HSE gives Ca2LaYAl4Si4 [C2/m] a speed of sound (longitudinal, polycrystalline) of 6.415 km/s, a S-wave velocity of the polycrystalline material of 3.919 km/s and a Debye temperature derived from elastic moduli of 460.6 K.
r²SCAN gives MnGa12 [Im-3, No. 204] (remark: doubtful) a speed of sound (longitudinal, polycrystalline) of 3.550 km/s, a S-wave velocity of the polycrystalline material of 1.767 km/s and a Debye temperature derived from elastic moduli of 229.7 K.
GGA-PBEsol predicts that Co2Cu2In2BiSb [Pm, No. 6] has a speed of sound (longitudinal, polycrystalline) of 4.126 km/s, a S-wave velocity of the polycrystalline material of 2.098 km/s and a Debye temperature derived from elastic moduli of 273.1 K.
GGA-PBEsol predicts that V2FePt3 [Cmmm, No. 65] (remark: not the ground state) has a speed of sound (longitudinal, polycrystalline) of 5.300 km/s, a S-wave velocity of the polycrystalline material of 3.030 km/s and a Debye temperature derived from elastic moduli of 420.5 K.
r²SCAN gives CrMo2C2 [C2/m, No. 12] a speed of sound (longitudinal, polycrystalline) of 7.243 km/s, a S-wave velocity of the polycrystalline material of 3.903 km/s and a Debye temperature derived from elastic moduli of 581.6 K.
HSE predicts that La6InPbGe [P-6] has a speed of sound (longitudinal, polycrystalline) of 3.096 km/s, a S-wave velocity of the polycrystalline material of 1.524 km/s and a Debye temperature derived from elastic moduli of 159.1 K.
GGA-PBEsol gives Mg3Zn2CdSe3Te3 [Cm, No. 8] a speed of sound (longitudinal, polycrystalline) of 3.880 km/s, a S-wave velocity of the polycrystalline material of 1.919 km/s and a Debye temperature derived from elastic moduli of 210.7 K.
SevenNet-l3i5 (machine-learned potential) predicts that Sc6In2O [Fm-3m, No. 225] has a speed of sound (longitudinal, polycrystalline) of 5.005 km/s, a S-wave velocity of the polycrystalline material of 2.677 km/s and a Debye temperature derived from elastic moduli of 326.7 K.